DFT results

Compound & Space group & Case & Method & Remark & Result \\
\hline
BaSr2Pd2 & Cmc21 & (110) surface, 13.2 Å film & PET-MAD-S 1.6 (machine-learned potential) & - & γ$_{surf}$ 0.68 J/m² \\
La$_{3}$Cu$_{8}$Zn & P3m1 & neutral Cu monovacancy (next to 6 Cu, 5 La and 1 Zn), 36-atom cell, from the pure elements & DFT-r2SCAN & - & defect formation energy 0.82 eV \\
SrRhGe3 & I4mm & neutral Ge-on-Rh antisite, 25-atom cell & DFT-HSE06 & - & DOS within ~0.4 eV of E$_{F}$ 0.273 states/eV per atom \\
Y6Sb5Se & C2/m & Si substituting for Sb (site 2 of 3), 1 in 15 & DFT (LDA) & doubtful: it includes the strain energy of another functional's geometry & ΔE$_{sub}$ 1.11 eV \\
scandium sesquitelluride & R-3c & (0001) facet, 13.2 Å film & DFT-HSE06 & - & average nearest-neighbor distance 2.873 Å; separation of the film's two opposite outermost atomic planes 10.09 Å; closest atom–atom distance 2.832 Å \\
SbH4Br & P4/nmm & - & rev-vdW-DF2 & - & V/N 15.0 Å³/atom \\
Sc3BiTe2 & Immm & (001) surface, 6.2 Å film & r²SCAN+SOC & doubtful: it includes the strain energy of another functional's geometry & γ$_{surf}$ 0.74 J/m² \\
MgZr$_{3}$Pt$_{2}$PdAl$_{2}$ & Cm & - & DFT-r2SCAN & - & lattice parameter a 7.196 Å; unit-cell edge length b 12.41 Å; c-axis lattice parameter 3.654 Å \\
Pt$_{6}$AuCu$_{5}$ & Immm & - & DFT-HSE06 & - & DOS within ~0.4 eV of E$_{F}$ 0.517 states/eV per atom \\
gupeiite (triiron silicide) & - & Sb substitutional on Si, 1 in 8 & DFT-r2SCAN & - & DOS within ~0.4 eV of E$_{F}$ 0.726 states/eV per atom; spin polarization around the Fermi energy -43.47 %; M$_{tot}$ per cell 53.21 Bohr magnetons; highest spin magnetic moment among all atomic sites 2.712 Bohr magnetons \\
CdZn$_{2}$SSe$_{2}$ & I-4m2 & (100) facet, 4.0 Å film & DFT-r2SCAN & - & ionization potential (IP) 5.78 eV \\
ZrTa$_{2}$Fe$_{3}$ & P4/mmm & - & EAM (force field) & - & V/N 14.4 Å³/atom \\
NbMnIrAl & F-43m & (110) facet, 8.6 Å film & DFT-r2SCAN & doubtful & work function φ 4.45 eV \\
Ge2O3 & R-3 & sheet, 2 layers & rev-vdW-DF2 & - & ionization potential (IP) 5.93 eV \\
Mn$_{6}$Co$_{5}$Ni & Immm & (001) facet, 12.0 Å film & HISS & - & calculated energy band gap 0.00 eV \\
La$_{8}$As$_{3}$PS$_{4}$ & R-3m & neutral As interstitial, 32-atom cell & DFT-r2SCAN & doubtful: a label or description may not fit the structure that was computed & DOS within ~0.4 eV of E$_{F}$ 0.294 states/eV per atom \\